Simulation summary

W$_{2}$Mo(001) slab [#139], 9.5 Å thick film | PET-OMat-S (machine-learned potential) | specific surface energy: 3.88 J/m²
orthorhombic NiGe(001) slab, 8.6 Å thick film | PET-OMAD-S (machine-learned potential) | specific surface energy: 1.48 J/m²